Calculated properties

* α-cristobalite SiO2(101) with 4.9 single silanols per nm², band of the N-H stretch of hydrogen-bonded NH2 bonded to Mo (one mode per cell) at the reacting site after the step O-MoOCl3* + NH3 → O-MoOCl2(NH2)* + HCl (earlier: MoOCl4 binds at O-H and loses Cl as HCl), 1.6 nm² cell: r2SCAN+rVV10 (remark: such values missed their lab check in r2SCAN+rVV10; the product may have lower forms) band position (harmonic approximation) 3276 cm-1, harmonic wavenumber ν̃ of the deuterated analogue (D instead of H) 2381 cm-1